Simulation summary

Task: estimate the PET-MAD-S 1.6 (machine-learned potential) result for Mo4W2Nb3 [#164].
Answer: average volume per atom 16 Å³ per atom

Q: What does DFT-PBEsol give for Co6Hf3B3SiGe2 [#42] (remark: doubtful: it relaxed to a cell whose proportions differ from the given one's by over 8%)?
A: The average volume per atom is 12 Å³ per atom.

Task: estimate the DFT-PBEsol result for BaAg2Al2 [I4/mmm].
Answer: average volume per atom 23 Å³ per atom

Q: What does DFT-PBEsol give for V2Ta2Si4AsP3 [#107]?
A: The average volume per atom is 14 Å³ per atom.

Task: estimate the DFT-r2SCAN result for SnHgAgCuS2Se2 [#1].
Answer: average volume per atom 25 Å³ per atom

Q: What does MACE-MPA-0 (machine-learned potential) give for CuSrBaAsO [#6]?
A: The average volume per atom is 23 Å³ per atom.

Task: estimate the rev-vdW-DF2 result for Y2STeSe [#8].
Answer: average volume per atom 29 Å³ per atom

Task: estimate the DFT-PBEsol result for Cd5ZnSe3Te3 [#6].
Answer: average volume per atom 30 Å³ per atom

Q: What does DFT (LDA) give for Li2IrMg [#69]?
A: The average volume per atom is 14 Å³ per atom.

Q: What does DFT-r2SCAN give for PtMg2SrGe [#107]?
A: The average volume per atom is 22 Å³ per atom.

Task: estimate the DFT-HSE06 result for Rh2SrBa3H10 [#25].
Answer: average volume per atom 16 Å³ per atom

Q: What does DFT-PBEsol give for Zn3Hg3Se2S2Te2 [#8]?
A: The average volume per atom is 26 Å³ per atom.

Task: estimate the mBEEF result for Pt6VTi [#123].
Answer: average volume per atom 14 Å³ per atom

Task: estimate the DFT-r2SCAN result for PdRuYLa [#216].
Answer: average volume per atom 22 Å³ per atom

Q: What does DFT-r2SCAN give for Al6Fe [#63]?
A: The average volume per atom is 15 Å³ per atom.

Q: What does DFT-r2SCAN give for Hf4Mg4SbAs3 [#38]?
A: The average volume per atom is 21 Å³ per atom.